{"formula": "clean monoclinic HfO2(001) slab", "case": "surface Hf atom (bonded to 5 O, and to Cl of the adsorbate; 0.7 Å below the adsorbate-free surface's top heavy atom) beside reacted TaCl5 (split into Cl4Ta (on Hf and O) and Cl (on Hf)), surface coverage 0.95 nm⁻²", "xc": "r²SCAN ΔSCF on r²SCAN+rVV10 geometries", "remark": "its lab check passed, but had no case like this; the surface is metastable, as it has a lower form; its calibration, in a metal, may not carry over; other products may be lower; less sure for a transition metal in a compound", "binding energy Eb of the hafnium 4f7/2 level with respect to the vacuum level of the surface without adsorbates (calibrated to one measured line) [eV]": 22.31}